Relaxed structures from a DFT study of the reaction C7H5O2* → C7H5O* + O* at a full inhibitor layer of benzoic acid (bound by PhCOOH → C7H5O2* + ½ H2; 5.4 per nm²) on bare Cu(111)

They can include metastable forms and reference structures, such as a clean host or a free molecule. Learned potentials proposed many of the starting structures, and made any amorphous part.

A slab (C56Cu108H40O16), relaxed in r2SCAN+rVV10 with the first 54 atoms held:
220
Lattice="13.0813 0 0 -6.5407 11.3288 0 0 0 30" pbc="T T F"
Cu 2.907 0 6
Cu 7.267 0 6
Cu 11.628 0 6
Cu 0.727 1.259 6
Cu 5.087 1.259 6
Cu 9.448 1.259 6
Cu -1.454 2.518 6
Cu 2.907 2.518 6
Cu 7.267 2.518 6
Cu 0.727 3.776 6
Cu 5.087 3.776 6
Cu 9.448 3.776 6
Cu -1.454 5.035 6
Cu 2.907 5.035 6
Cu 7.267 5.035 6
Cu -3.634 6.294 6
Cu 0.727 6.294 6
Cu 5.087 6.294 6
Cu -1.454 7.553 6
Cu 2.907 7.553 6
Cu 7.267 7.553 6
Cu -3.634 8.811 6
Cu 0.727 8.811 6
Cu 5.087 8.811 6
Cu -5.814 10.07 6
Cu -1.453 10.07 6
Cu 2.907 10.07 6
Cu 1.454 0 8.056
Cu 5.814 0 8.056
Cu 10.174 0 8.056
Cu -0.727 1.259 8.056
Cu 3.634 1.259 8.056
Cu 7.994 1.259 8.056
Cu 1.454 2.518 8.056
Cu 5.814 2.518 8.056
Cu 10.174 2.518 8.056
Cu -0.727 3.776 8.056
Cu 3.634 3.776 8.056
Cu 7.994 3.776 8.056
Cu -2.907 5.035 8.056
Cu 1.454 5.035 8.056
Cu 5.814 5.035 8.056
Cu -0.727 6.294 8.056
Cu 3.634 6.294 8.056
Cu 7.994 6.294 8.056
Cu -2.907 7.553 8.056
Cu 1.454 7.553 8.056
Cu 5.814 7.553 8.056
Cu -5.087 8.811 8.056
Cu -0.727 8.811 8.056
Cu 3.634 8.811 8.056
Cu -2.907 10.07 8.056
Cu 1.454 10.07 8.056
Cu 5.814 10.07 8.056
Cu 2.157 1.224 10.094
Cu 6.547 1.237 10.107
Cu 10.892 1.264 10.111
Cu 4.357 2.507 10.081
Cu 8.7 2.512 10.06
Cu 6.515 3.747 10.108
Cu -2.167 3.766 10.098
Cu 2.169 3.765 10.087
Cu 0.006 5.01 10.123
Cu 4.356 5.026 10.133
Cu 8.722 5.037 10.086
Cu -2.183 6.283 10.145
Cu 2.177 6.277 10.07
Cu 6.528 6.292 10.108
Cu -0.001 7.53 10.131
Cu 4.389 7.523 10.123
Cu 8.725 7.523 10.091
Cu -2.205 8.787 10.108
Cu 2.167 8.803 10.099
Cu 6.532 8.815 10.126
Cu 4.35 10.038 10.085
Cu -4.375 10.055 10.119
Cu -2.195 11.286 10.109
Cu 2.145 11.311 10.105
Cu 6.499 11.311 10.095
Cu -0.02 2.502 10.15
Cu -0.004 10.056 10.155
Cu 9.379 1.282 12.05
Cu 9.432 3.761 12.043
Cu 2.95 7.541 12.047
Cu 0.666 1.214 12.123
Cu 5.073 1.225 12.06
Cu 2.9 2.469 12.052
Cu 7.269 2.532 12.133
Cu -1.418 5.028 12.128
Cu 2.908 5.035 12.104
Cu 7.267 5.019 12.062
Cu 0.765 6.269 12.14
Cu -1.455 7.543 12.148
Cu 7.257 7.546 12.1
Cu -3.688 8.776 12.121
Cu -1.478 10.025 12.148
Cu 2.864 10.075 12.093
Cu 7.215 10.103 12.138
Cu 4.999 11.322 12.105
Cu 11.556 2.509 12.246
Cu 0.75 3.672 12.163
Cu 5.047 3.716 12.158
Cu 5.126 6.245 12.249
Cu 9.442 6.222 12.19
Cu 0.802 8.766 12.176
Cu 5.087 8.767 12.18
Cu -3.598 11.311 12.166
Cu 7.21 0.004 12.264
O 8.213 8.253 13.841
O 3.858 10.849 13.808
O 0.63 0.088 13.892
O 1.986 5.614 13.867
O -1.471 8.761 13.871
O 7.579 2.498 14.066
O 1.2 3.536 14.131
O 4.779 3.767 14.1
O -1.321 5.018 14.058
O 2.855 0.1 14.164
O 11.233 2.838 14.218
O 5.426 5.915 14.214
O 9.131 6.242 14.195
O 0.746 8.679 14.179
O 4.901 8.903 14.185
O 6.875 0.375 14.252
C 1.688 0.188 14.616
C 1.598 4.633 14.604
C 8.555 7.274 14.61
C -0.422 8.769 14.622
C 4.248 9.894 14.581
C 7.165 1.506 14.739
C -1.635 3.982 14.717
C 5.089 4.815 14.745
H 9.539 0.609 15.749
H -2.764 9.11 15.846
H 7.141 9.23 15.764
H 12.449 0.577 15.897
H 2.401 6.816 15.923
C 8.255 7.427 16.05
C 3.89 10.016 16.01
C 1.493 0.404 16.067
H 8.142 3.566 16.112
C 1.616 4.831 16.065
H -1.154 6.222 16.09
C -0.651 8.882 16.078
C 7.053 1.728 16.208
H 4.052 2.812 16.189
C -1.747 4.169 16.188
C 5.014 4.727 16.227
H 3.585 0.325 16.504
H 0.853 2.881 16.482
H 4.67 8.098 16.525
C 7.539 8.539 16.494
C 3.259 11.172 16.468
C 0.205 0.554 16.582
H 10.718 2.165 16.572
H 9.21 5.6 16.607
C 2.052 6.042 16.597
H 5.948 6.61 16.555
H 1.427 8.784 16.586
C -1.95 9.047 16.556
H -0.623 11.287 16.587
C -1.443 5.413 16.745
C 7.645 2.862 16.767
C 4.421 3.611 16.821
C 2.593 0.426 16.922
C 1.184 3.812 16.914
C 4.213 9 16.905
C 6.381 0.826 17.031
C 10.948 3.122 17.017
C 5.478 5.763 17.028
C 8.696 6.478 16.969
C 0.421 8.863 16.972
C 9.533 -0.001 17.818
C 0.02 0.689 17.95
C 7.317 8.721 17.85
C -2.181 9.159 17.918
C 2.035 6.231 17.969
C 7.596 3.07 18.136
C -1.516 5.599 18.113
H 9.041 0.897 18.166
C 4.283 3.552 18.194
H 6.756 9.578 18.188
C 2.401 0.549 18.29
H 12.1 0.792 18.346
C 1.163 4.012 18.281
C 8.495 6.679 18.325
C 0.184 8.972 18.333
C 3.956 9.163 18.259
H -3.192 9.282 18.278
C 6.321 1.047 18.4
C 10.862 3.314 18.389
C 5.34 5.696 18.408
H 2.385 7.166 18.383
H -1.27 6.564 18.534
H 3.798 2.697 18.645
H 8.057 3.951 18.56
C 3.355 10.33 18.718
C 1.117 0.673 18.806
C 1.582 5.225 18.81
C 7.819 7.806 18.768
C -1.115 9.11 18.808
H 0.807 3.227 18.933
C -1.906 4.549 18.939
H 5.797 0.343 19.032
H 3.258 0.534 18.954
C 6.938 2.161 18.955
H 10.547 2.498 19.03
C 4.74 4.593 18.992
H 8.872 5.956 19.037
H 5.702 6.507 19.024
H 4.235 8.38 18.954
H 1.016 8.965 19.025
H 7.664 7.966 19.831
H 3.157 10.461 19.777
H 0.968 0.76 19.877
H 1.566 5.385 19.883
H -1.296 9.19 19.875
H 6.887 2.334 20.025
H -1.96 4.695 20.013
H 4.618 4.545 20.069
